Q: What does DFT-r2SCAN give for the neutral point defect Vac_Ni (site 4 of 5) in Ni5Cu7 (space group Pmm2) (48-atom cell, Ni-rich)?
A: The formation enthalpy is 1.51 eV.

Task: estimate the DFT-r2SCAN result for the neutral point defect O_i in HfTi3C2N2 (space group R-3m) (32-atom cell, from the pure elements).
Answer: formation enthalpy 2.03 eV

Task: estimate the DFT-r2SCAN result for the neutral point defect Cr_Si in CeCr2CSi2 (space group P4/mmm) (24-atom cell, from the pure elements).
Answer: formation enthalpy 2.41 eV

Q: What does TM give for the neutral point defect Vac_I (site 1 of 2) in CsAuI4O12 (space group C2) (36-atom cell, from the pure elements) (remark: doubtful: it includes the strain energy of another functional's geometry)?
A: The formation enthalpy is 3.88 eV.

Q: What does rVV10 give for the neutral point defect H_i in Hf4ZrSSe9 (space group P3m1) (45-atom cell, from the pure elements)?
A: The formation enthalpy is 1.13 eV.

Task: estimate the DFT-PBEsol result for the neutral point defect Se_In in a sheet of InSe2 (24-atom cell, In-rich).
Answer: formation enthalpy 2.53 eV

Q: What does r2SCAN+rVV10 give for the neutral point defect Sn_Co in La3Co2Sn7 (space group P2/m) (24-atom cell, from the pure elements) (remark: doubtful: it includes the strain energy of another functional's geometry)?
A: The formation enthalpy is 1.50 eV.

Q: What does MACE-MPA-0 (machine-learned potential) give for the neutral point defect Pb_Te in PbTe2 (space group Pa-3) (24-atom cell, Pb-rich)?
A: The formation enthalpy is 0.28 eV.

Q: What does rVV10 give for the neutral point defect Vac_Mg in MgWPt2 (space group P4/mmm) (32-atom cell, from the pure elements) (remark: doubtful: it includes the strain energy of another functional's geometry)?
A: The formation enthalpy is 1.32 eV.

Task: estimate the DFT (LDA) result for the neutral point defect Vac_Sr in BaSrSiO4 (space group P21/m) (28-atom cell, from the pure elements) (remark: doubtful: it includes the strain energy of another functional's geometry).
Answer: formation enthalpy 9.70 eV

Q: What does MACE-MPA-0 (machine-learned potential) give for the neutral point defect Al_Ti in TiCo4Al3 (space group I4/mmm) (32-atom cell, from the pure elements)?
A: The formation enthalpy is 0.10 eV.

Q: What does DFT-r2SCAN give for the neutral point defect La_Al (4-fold site) in La2Pt4Al3Sn (space group P-4m2) (30-atom cell, from the pure elements)?
A: The formation enthalpy is 0.82 eV.

Task: estimate the DFT-r2SCAN result for the neutral point defect Pb_Cl in RbPbSbCl6 (space group P312) (27-atom cell, from the pure elements).
Answer: formation enthalpy 2.11 eV

Q: What does MACE-MPA-0 (machine-learned potential) give for the neutral point defect In_Ag (5-fold site) in La2Ag3Zn4In (space group P-4m2) (30-atom cell, from the pure elements)?
A: The formation enthalpy is -0.24 eV.

Task: estimate the DFT (LDA) result for the neutral point defect Vac_Se (site 3 of 7) in Sn3GeSSe7 (space group P3m1) (48-atom cell, from the pure elements) (remark: doubtful).
Answer: formation enthalpy 0.57 eV

Q: What does DFT-HSE06 give for the neutral point defect Vac_Sn in PdSnS (space group P213) (24-atom cell, from the pure elements) (remark: doubtful: it includes the strain energy of another functional's geometry)?
A: The formation enthalpy is 3.16 eV.

Q: What does DFT-PBEsol give for a neutral Ga-on-In antisite (site 1 of 3) in Sc2In3GaN6 (space group P3m1) (36-atom cell, from the pure elements)?
A: The formation enthalpy is -0.35 eV.

Task: estimate the DFT-HSE06 result for the neutral point defect Vac_U in UOSe (space group P4/nmm) (24-atom cell, from the pure elements) (remark: doubtful: it includes the strain energy of another functional's geometry).
Answer: formation enthalpy 9.46 eV

Task: estimate the r2SCAN+rVV10 result for a neutral O interstitial in BaYCuNiO5 (space group P4mm) (36-atom cell, from the pure elements).
Answer: formation enthalpy -0.81 eV

Task: estimate the r2SCAN+SOC result for the neutral point defect H_i in Ca2Rh3CuSb4 (space group P-4m2) (30-atom cell, from the pure elements) (remark: doubtful: it includes the strain energy of another functional's geometry).
Answer: formation enthalpy 0.20 eV

Task: estimate the r2SCAN+rVV10 result for a neutral Ni-on-Ru antisite (next to 9 Al, 1 Ni and 4 Ru) in Ru2NiAgAl6 (space group Amm2) (30-atom cell, from the pure elements).
Answer: formation enthalpy 1.25 eV

Q: What does DFT (LDA) give for a neutral As-on-Pd antisite (site 1 of 3) in Ba2Pd4ZnAs3 (space group P-4m2) (30-atom cell, from the pure elements) (remark: doubtful: it includes the strain energy of another functional's geometry)?
A: The formation enthalpy is 0.92 eV.

Q: What does DFT-r2SCAN give for a neutral As-on-In antisite (site 2 of 5) in In5GaAs3Sb3 (space group Cm) (36-atom cell, from the pure elements) (remark: doubtful)?
A: The formation enthalpy is 1.58 eV.

Q: What does DFT-PBEsol give for a neutral Mo interstitial in Sr4MoAlO8 (space group Cmmm) (28-atom cell, from the pure elements)?
A: The formation enthalpy is 8.31 eV.

Q: What does AM05 give for a neutral Ni vacancy in Rb2NiF4 (space group I4/mmm) (28-atom cell, from the pure elements) (remark: doubtful: it includes the strain energy of another functional's geometry)?
A: The formation enthalpy is 1.66 eV.

Q: What does DFT-PBEsol give for the neutral point defect Si_i in Ta2RuNiSi2 (space group R3m) (24-atom cell, from the pure elements) (remark: doubtful: a label or description may not fit the structure that was computed)?
A: The formation enthalpy is 1.31 eV.

Q: What does DFT-r2SCAN give for the neutral point defect O_i in CsAgC2 (space group P42/mmc) (32-atom cell, from the pure elements)?
A: The formation enthalpy is -1.74 eV.

Task: estimate the AM05 result for the neutral point defect Sb_Ag (6-fold site) in LaAg3Sb2 (space group P-3m1) (36-atom cell, from the pure elements) (remark: doubtful: it includes the strain energy of another functional's geometry).
Answer: formation enthalpy 1.13 eV

Task: estimate the r2SCAN+SOC result for the neutral point defect Vac_Sn (next to 3 Rh) in Mg4IrRhSn2 (space group P-6m2) (32-atom cell, from the pure elements) (remark: doubtful: it includes the strain energy of another functional's geometry).
Answer: formation enthalpy 2.95 eV

Q: What does revTPSS give for the neutral point defect Vac_Te (site 8 of 10) in Nb3Te5 (space group P1) (32-atom cell, Te-rich) (remark: doubtful: it includes the strain energy of another functional's geometry)?
A: The formation enthalpy is 3.85 eV.

Q: What does DFT-r2SCAN give for the neutral point defect In_Sb (site 1 of 5) in In6AlAs2Sb5 (space group Cm) (42-atom cell, from the pure elements)?
A: The formation enthalpy is 1.58 eV.

Q: What does r2SCAN+rVV10 give for a neutral Sb interstitial in CoZnSb (space group F-43m) (24-atom cell, from the pure elements) (remark: doubtful: it includes the strain energy of another functional's geometry)?
A: The formation enthalpy is 1.58 eV.